First-principles data

| Crystal | Symmetry | System | Functional | Lowest optical phonon at the zone centre (negative if imaginary) [cm⁻¹] |
|---|---|---|---|---|
| ordered HgSe0.5Te0.5 | P-4m2 | cell parameters taken from Cd2SeTe | MACE-MPA-0 (machine-learned potential) | 19.20 |
| NiPt3GeSi3 | Pm | - | DFT-PBEsol | 53.99 |